Calculated properties

Compound, Symmetry, System, Method, Elastic strain energy [meV/atom], Mean in-plane normal stress in the tension-positive convention [GPa]
Sc4HfTiIn6 intermetallic, I4/mmm, under biaxial strain of +1.5% in the (001) plane, PET-OMat-S (machine-learned potential), 2.494, 1.166